1. the gas-phase dissociative electron attachment e⁻ + GaCl2(OMe) → GaCl2⁻ + OCH3: ωB97M-V//ωB97X-D3(BJ) (remark: not checked against measurements) thermodynamic threshold (T = 0 K) 0.46 eV
2. the gas-phase dissociative ionization e⁻ + CHF2O → CHF2⁺ + O + 2 e⁻, parent molecule: difluoromethoxy radical: ωB97M-V//ωB97X-D3(BJ) (remark: not checked against measurements) thermodynamic threshold (T = 0 K) 12.92 eV
3. gas-phase dissociative ionization e⁻ + GaH3(NMe3) → GaH3 + NMe3⁺ + 2 e⁻: ωB97M-V//ωB97X-D3(BJ) (remark: not checked against measurements) thermodynamic threshold (T = 0 K) 8.78 eV
4. H⁻ + SiHCl⁺ ion-pair channel of gas-phase SiH₂Cl under electron impact: PBE0-D3(BJ)//ωB97X-D3(BJ) (remark: not checked against measurements) thermodynamic threshold (T = 0 K) 11.00 eV
5. F⁻ + GeBr₂⁺ ion-pair channel of gas-phase GeFBr₂ under electron impact: PBE0-D3(BJ)//ωB97X-D3(BJ) (remark: not checked against measurements) thermodynamic threshold (T = 0 K) 9.55 eV
6. H⁻ + HNO⁺ ion-pair channel of gas-phase H₂NO under electron impact: CCSD(T)//ωB97X-D3(BJ) (remark: not checked against measurements) thermodynamic threshold (T = 0 K) 12.03 eV
7. gas-phase dissociative electron attachment e⁻ + GeMe(NMe2) → Ge(NMe2)⁻ + CH3: r2SCAN-D4//ωB97X-D3(BJ) (remark: not checked against measurements; a ground state's spin is unsure) thermodynamic threshold (T = 0 K) 2.05 eV
8. F⁺ ejection from gaseous CF₃CH=CF₂ under electron impact (products: CF₃CHCF + F⁺ + 2 e⁻), parent molecule: 1,1,3,3,3-pentafluoropropene: ωB97M-V//ωB97X-D3(BJ) thermodynamic threshold (T = 0 K) 22.98 eV